- InGa$_{3}$Al$_{2}$N$_{6}$ (No. 8), +1% biaxial strain in the (001) plane, other dimensions held: DFT (PBE) conduction-band effective mass 0.18 m_0
- Zn$_{3}$SeTe$_{2}$ (No. 36): GLLB-SC conduction-band effective mass 0.10 m_0
- h-BN (P63/mmc), +2% uniaxial strain along [1-100], other dimensions held: rev-vdW-DF2 conduction-band effective mass 0.52 m_0
- YCl3, sheet, -0.75% biaxial strain in its plane: LDA (VWN) conduction-band effective mass 2.25 m_0
- α-vanadium pentoxide: DFT (LDA) (remark: doubtful: it relaxed to a cell whose proportions differ from the given one's by over 8%) conduction-band effective mass 1.94 m_0
- Cd4HgTe5 (Cm): vdW-DF-C09 conduction-band effective mass 0.04 m_0
- MgZn$_{5}$O$_{6}$ (No. 146): AM05+U conduction-band effective mass 0.22 m_0
- Ba3HfTi2O9 (Amm2): DFT (r2SCAN) conduction-band effective mass 0.97 m_0
- hexagonal cadmium telluride, +1% biaxial strain in the (0001) plane: DFT (PBE) conduction-band effective mass 0.05 m_0; vs experimental value: unstrained CdTe (zincblende, F-43m): electron mass 0.11 m_e (300 K)
- Mg$_{3}$Al$_{2}$N$_{4}$ (No. 15), +3% biaxial strain in the (100) plane: DFT (LDA) conduction-band effective mass 0.25 m_0
- brookite (titanium dioxide), -0.5% biaxial strain in the (001) plane: DFT (PBE) conduction-band effective mass 1.43 m_0; vs experimental value: unstrained TiO2 (anatase, I41/amd): electron mass 1 m_e (approximate)
- manganese(II) bromide (No. 12), +0.8% biaxial strain in the (001) plane: DFT (LDA) (remark: doubtful) conduction-band effective mass 2.01 m_0
- HfZr$_{2}$TiO$_{8}$ (No. 8): DFT (PBEsol) conduction-band effective mass 0.92 m_0
- Rb$_{2}$Mg$_{8}$YLuSb$_{8}$ (No. 12), +1% biaxial strain in the (001) plane: revPBE conduction-band effective mass 0.27 m_0
- Sc3GaAlN5 (I4mm): mBJ conduction-band effective mass 0.38 m_0
- Ba$_{3}$ZrTi$_{2}$O$_{9}$ (No. 164), +3% shear strain between [0001] and [1-100]: DFT (PBEsol) conduction-band effective mass 0.60 m_0